Simulation summary

Compound  Space group  System  Functional  Remark  Result
α-quartz SiO2  P3221  (Cu_i–C_O) defect complex, M_tot = 1 μ_B at q = 0, M_tot = 0 μ_B at q = -1, metastable state at q = -1  HSE06 hybrid DFT  -  generalised configuration coordinate offset ΔQ between the 0 and -1 charge states 2.25 amu^½ Å; maximum ionic displacement between the 0 and -1 charge states 0.28 Å
C substituting for O, with H added, near the a-SiO2/a-InGaZnO4 interface  -  in the amorphous InGaZnO4, 2.2 Å away from interface 2  HSE06 hybrid DFT  one site in one model; one charge is only metastable; the glass itself may hold the carrier; includes a wider rearrangement of the stack; this method missed its lab check  (+1/0) charge transition level above the VBM of amorphous InGaZnO4 3.24 eV
Si diffusion along the coincident-site Cu(111)/TaN(0001) heterointerface (N-terminated, WC-type TaN)  -  lattices matched 4:3 by surface cells, in-plane rotation 30°, TaN lattice strained to fit by -0.6% and -0.6%  r2SCAN meta-GGA  this method missed its lab check; an idealized interface  segregation energy from the energetically most favorable site in bulk copper (negative if exothermic) -0.49 eV
hexagonal vanadium nitride (VN)  P-6m2  Au solute, chemical-potential range limited by precipitation of the pure elements or by vacancies forming spontaneously, without other compounds as competing phases  RPBE on r²SCAN geometries  the same calculation in r2SCAN missed its lab check; this route is in doubt  equilibrium E_a for V-vacancy-assisted diffusion from the ground-state site, V-rich 6.24 eV; equilibrium E_a for N-vacancy-assisted diffusion from the ground-state site, V-rich 4.79 eV; equilibrium E_a for V-vacancy-assisted diffusion from the ground-state site, N-rich 4.29 eV; N-rich equilibrium activation enthalpy of diffusion via V_N, with its most stable site as the zero of energy 10.63 eV
glassy CaMgSi2O6  -  reaction Si-O + NH3 → Si-NH2 + H-O of one molecule with one Si-O bond, for cleavage of one typical Si–O bond of length 1.68 Å, Si center bound to 4 O, departing O bound to 2 Si and 1 Mg, angles at O of 96° and 126° to the bond  PBE0-D3(BJ) on r²SCAN+rVV10 geometries  a learned potential made the glass  computed band gap at Γ of the host cell before the molecule is added 6.59 eV; computed E_g(Γ) of the cell in the reactant complex 6.47 eV; computed E_LUMO − E_HOMO at Γ for the TS cell 6.42 eV; computed supercell band gap at Γ in the product state 6.46 eV
adsorbed CHCHCCHC on Co/Si-terminated CoSi2(110)  -  -  rev-vdW-DF2  -  q_Bader(ads) -2.48 e; ΔΦ (after minus before adsorption) at one adsorbate per 1.21 nm² -0.33 eV; maximum harmonic vibrational wavenumber of the adsorbate 3046 cm^-1
zircon (ZrSiO4)  -  (V_Zr–F_O) defect complex, global-minimum configuration found for each charge state  DD-r²SCAN  not checked against measurements  relaxation volume of the defect with charge -1, electron chemical potential at the VBM 4.2 Å^3; Ω_rel for q = -1 with E_F at the conduction-band minimum -0.1 Å^3; dΔE_f/dε for (001) in-plane biaxial strain (positive in tension), q = -1, ε_F = 0 at the VBM -12 meV/%; strain derivative of the defect formation energy for uniaxial stress along [100] (tensile strain positive), charge state -1, E_F at the VBM, minimum over defect orientations -70 meV/%; upper limit over orientations of the formation energy vs. tensile strain slope, uniaxial stress along [100], charge -1, Fermi energy at the valence band edge 59 meV/%
reaction Al(CH3CH(CH2)CH3)Br2* → Al(CH3CH(CH2)CH3)Br* + Br* on Al-terminated D023-ZrAl3(110)  -  -  harmonic transition-state theory on optB88-vdW//rev-vdW-DF2  the same calculation in rev-vdW-DF2 missed its lab check on barriers  log10 of the forward rate constant in s⁻¹ at 200 °C 12.0; log10 of the forward rate constant in s⁻¹ at 300 °C 12.1; log10 of the forward rate constant in s⁻¹ at 400 °C 12.1; log10 of the reverse reaction rate per site in s⁻¹ at unit coverages and 300 °C 10.9; base-10 logarithm of the reactive sticking coefficient at 300 °C 0.0
In-Ga-Zn oxide (amorphous, 2:3:1 metal atomic ratio)  -  O atom (neighbours Ga at 1.83 Å (which has 4 O), Ga at 1.99 Å (5 O), In at 2.18 Å (6 O)), sample 7, generated by quenching, no defect introduced, smeared by 1 eV, energy axis anchored to the peak position measured for ZnO  r²SCAN with half a core hole  such values missed their lab check; a learned potential made the glass  oxygen K-edge photoabsorption onset (defined by σ reaching 0.25 Mb) 531.99 eV; centroid energy of the O K-edge absorption spectrum between 528 and 548 eV 539.04 eV; O K-edge XAS peak position (1st of 3 peaks) 534.6 eV; energy of the 2nd of 3 maxima in the oxygen K-edge X-ray absorption spectrum 540.1 eV; oxygen K-edge NEXAFS peak position (3rd peak out of 3) 546.0 eV
hydroxylated α-Al2O3(0001), with 15.3 bridging OH per nm²  -  Cl atom (in Cl4Ta; bonded to Ta; accepting an H bond from O; one of 4 alike) of the adsorbed product of the step O-H* + TaCl5 → O-TaCl4* + HCl, coverage 0.73 per nm²  r²SCAN ΔSCF on r²SCAN+rVV10 geometries  not checked against measurements; the product may have lower forms  Cl 2p3/2 binding energy shift with respect to the mean Cl bonded to Ta in the free TaCl5 molecule (5 atoms) -3.52 eV; initial-state Cl 2p3/2 core-level shift vs. Cl bonded to Ta in gas-phase TaCl5, averaged over 5 such atoms -2.70 eV; final-state component of the Cl 2p3/2 core-level shift (CLS) vs. Cl bonded to Ta in gas-phase TaCl5, mean of 5 such atoms -0.82 eV
AbC AbC-stacked SnSSe/PtSe2 heterobilayer with SnSSe on top, ordered S-Sn-Se from the bottom  -  stacking listed bottom to top, anions in uppercase, layers strained to a common in-plane lattice constant  HSE06-D3(BJ) on r²SCAN+rVV10 geometries  not checked against measurements  electrostatic potential difference (vacuum above minus vacuum below) 372.5 mV
hafnium zirconium oxide (HfZrO4)  Cmmm  Sc_Zr  r²SCAN with HSE06 band edges + a polaron self-interaction correction  a charge may not be stable; such peaks were too low in GaN; this method missed its lab check on levels  free-to-bound emission peak (radiative electron capture, initial q = 0) 3.46 eV
monoclinic Ga2O3  -  Zn_i, charge +2, defect conc. 1E20 cm-3, w/o free-carrier scattering  HSE06 (partly with r²SCAN force constants) + T-matrix and Boltzmann transport  the same calculation in r2SCAN missed its lab check on dopants that give free carriers; the defect's scattering is probably a little low  mode-averaged phonon-defect scattering rate at 1.5 THz with only the interatomic force constants (IFCs) perturbed 8.9 ns⁻¹; mode-averaged phonon-defect scattering rate at 2 THz with only the interatomic force constants (IFCs) perturbed 54 ns⁻¹; mode-averaged phonon-defect scattering rate at 3 THz with only the interatomic force constants (IFCs) perturbed 180 ns⁻¹; mode-averaged phonon-defect scattering rate at 4 THz with only the interatomic force constants (IFCs) perturbed 140 ns⁻¹; mode-averaged phonon-defect scattering rate at 6 THz with only the interatomic force constants (IFCs) perturbed 150 ns⁻¹
anatase TiO2  I41/amd  Al on Ti's site next to N on O's site, charge +1, spin 1/2, about Cs symmetry, nucleus: Ti with 5 O at 1.87 to 2.02 Å and 1 N at 1.95 Å, 1.95 Å from the atom with the most spin  HSE06 hybrid DFT  -  ⁴⁷Ti principal hyperfine coupling constant (smallest in magnitude) 3.78 MHz; ⁴⁷Ti principal hyperfine coupling constant (intermediate in magnitude) 4.56 MHz; principal titanium-47 hyperfine parameter of greatest magnitude 6.17 MHz; core contribution to A_iso(⁴⁷Ti) 0.04 MHz
In-Ga-Zn oxide (amorphous, 2:1:1 metal atomic ratio)  -  O atom (bonded to 2 In and 1 Zn; 3.92 Å from the defect) at an O vacancy with one H 2.9 Å away (charge -1; as H on metal; the missing O was bonded to 2 In, 1 Ga and 1 Zn; the metals nearest to the vacant site are Ga at 1.6 Å, In at 1.9 Å, Zn at 2.3 Å, In at 2.3 Å and Zn at 3.0 Å)  r2SCAN meta-GGA  such values missed their lab check; a learned potential made the glass; it may ionize in a larger cell; metals trap two of the electrons, and in HSE06 such forms are almost never as stable as charge +1  ¹⁷O C_Q 5.30 MHz; η_Q 0.74
amorphous oxide of Ga and Zn in the atomic ratio 1:2  -  Zn atom (bonded to 4 O at 1.92 to 2.10 Å) (the higher in coupling of 2 such), melt-quench model no. 6, without defects  r²SCAN with semicore states  such values missed their lab check; a learned potential made the glass  ⁶⁷Zn NQCC (C_Q) 19.5 MHz